r2SCAN meta-GGA run on beta-gallia, O-O pair (O(i)–O(i)), net charge +2, at the O lattice position having 3 Ga atoms 1.84 to 1.94 Å away finished: net atomic charge from Bader analysis for one O atom 2.6 Å from the center of the defect = -1.28 e, net atomic charge from Bader analysis for one Ga atom 2.8 Å from the center of the defect = 1.94 e, mean QTAIM charge q(O) of 2 atoms 2.9 Å from the centre of the defect = -1.28 e, net atomic charge from Bader analysis for one O atom 3.3 Å from the center of the defect = -1.29 e, mean QTAIM charge q(O) of 2 atoms 3.4 Å from the centre of the defect = -1.30 e, net atomic charge from Bader analysis for one Ga atom 3.4 Å from the center of the defect = 2.00 e